Computed values

Within HSE06, tetragonal AlAuTe2 (space group I-42d, no. 122) is found to have a total magnetic moment per atom of 0.00 μ_B/atom.
rhombohedral As6Ge5O25 (space group R-3, no. 148) was studied in r²SCAN+rVV10, where its computed minimum direct band gap equals 3.62 eV.
Within HSE06, monoclinic AgCuMgS4Si (space group Pc, no. 7) is found to have a computed VBM–CBM gap of 3.13 eV.
V_Te^{×} in rhombohedral As4Ca7Cd4Te5 (space group R-3m, no. 166) (Te-rich conditions) was studied in r²SCAN+rVV10, where its formation energy equals 4.52 eV.
Within r2SCAN, TlSc3O5 (space group Cmcm) is found to have an E_form of -3.20 eV/atom.
hexagonal B6FeV (space group P6_3/mmc, no. 194) was studied in r2SCAN, where its total magnetic moment per atom equals 0.00 μ_B/atom.
Within HSE06, GaAlO3 (space group R32) is found to have a high-frequency dielectric constant of 3.42, a wavenumber of the lowest optical phonon at the Γ point of 198 cm⁻¹ and a wavenumber of the highest vibrational mode at the Brillouin zone center with TO–LO splitting of 819 cm⁻¹.
triclinic FeGa3N3O9Zn8(010) surface (space group P1, no. 1) was studied in r2SCAN, where its surface energy equals 0.97 J/m2.